We ran GGA-PBE on a 2D form of bismuth sulfide and found that its mean in-plane Young's modulus of the sheet is 67.89 N/m.
When a 2D form of tungsten ditelluride is calculated with CHGNet 0.3.0 (machine-learned potential), the mean in-plane Young's modulus of the sheet is 32.96 N/m.
We ran GGA-PBE on a 2D form of platinum disulfide and found that its mean in-plane Young's modulus of the sheet is 79.86 N/m.
We ran MACE-MPA-0 (machine-learned potential) on a 2D form of germanium selenide (remark: doubtful: it relaxed to a cell whose proportions differ from the given one's by over 8%) and found that its mean in-plane Young's modulus of the sheet is 24.01 N/m.
When a sheet of WSe2 is calculated with GFN1-xTB (tight binding), the mean in-plane Young's modulus of the sheet is 106.7 N/m.
We ran CHGNet 0.3.0 (machine-learned potential) on a sheet of MoTe2 and found that its mean in-plane Young's modulus of the sheet is 48.81 N/m.
We ran GGA-PBEsol on a 2D form of hafnium disulfide and found that its mean in-plane Young's modulus of the sheet is 80.86 N/m.
When a 2D form of TiSnS4 is calculated with optB88-vdW, the mean in-plane Young's modulus of the sheet is 62.66 N/m.
When a 2D form of antimony selenide is calculated with LDA, the mean in-plane Young's modulus of the sheet is 70.29 N/m.
When a 2D form of antimony telluride is calculated with r2SCAN+D3(BJ), the mean in-plane Young's modulus of the sheet is 63.92 N/m.
When a 2D form of Li3ScGa2S6 is calculated with PET-OMat-S (machine-learned potential), the mean in-plane Young's modulus of the sheet is 18.72 N/m.
When a sheet of BAs is calculated with GGA-PBE, the mean in-plane Young's modulus of the sheet is 116.2 N/m.
When a 2D form of HgSnS2 is calculated with r²SCAN, the mean in-plane Young's modulus of the sheet is 23.83 N/m.
We ran PET-OMat-S (machine-learned potential) on a sheet of Bi2Se3 and found that its mean in-plane Young's modulus of the sheet is 49.96 N/m.
We ran PET-OMAD-S (machine-learned potential) on a 2D form of TiSeTe and found that its mean in-plane Young's modulus of the sheet is 34.92 N/m.
When a 2D form of ScSbTe3 is calculated with PET-OMat-S+D3(BJ) (machine-learned potential), the mean in-plane Young's modulus of the sheet is 54.56 N/m.